Calculated properties

Task: estimate the harmonic transition-state theory on optB88-vdW//rev-vdW-DF2 result for the reaction Br2* → 2 Br* on Mo/Si-terminated tetragonal MoSi2(110) (remark: the same calculation in rev-vdW-DF2 missed its lab check on barriers; no saddle, as the path falls straight to the products; a reactant or product has no intact minimum).
Answer: log10 of the backward rate constant in s⁻¹ (300 °C, per site at unit coverages) 5.4

Q: What does harmonic transition-state theory on optB88-vdW//rev-vdW-DF2 give for the dissociation of adsorbed AlHBr into adsorbed AlH and Br on Mo(110) (remark: the same calculation in rev-vdW-DF2 missed its lab check on barriers; no saddle, as the path falls straight to the products)?
A: The log10 of the backward rate constant in s⁻¹ (300 °C, per site at unit coverages) is 9.6.

Task: estimate the harmonic transition-state theory on r2SCAN+rVV10//rev-vdW-DF2 result for the reaction Al(CH3)3Cl* + RuCl3* → Al(CH3)2Cl* + Ru(CH3)Cl3* on Al-terminated RuAl(100) (remark: the same calculation in rev-vdW-DF2 missed its lab check on barriers; close to its periodic image, so may depend on the cell's size; the barrier may be far too high, as the path may not begin at the reactant's lowest pose; only an estimate, as no saddle converged).
Answer: log10 of the backward rate constant in s⁻¹ (300 °C, per site at unit coverages) -1.0

Q: What does harmonic transition-state theory on r2SCAN+rVV10//rev-vdW-DF2 give for the surface reaction HCHO(ads) → CH₂(ads) + O(ads) on ScSi(010) with mixed Sc/Si termination (c < a < b) (remark: the same calculation in rev-vdW-DF2 missed its lab check on barriers; the program warned about an electronic state)?
A: The log10 of the backward rate constant in s⁻¹ (300 °C, per site at unit coverages) is -4.3.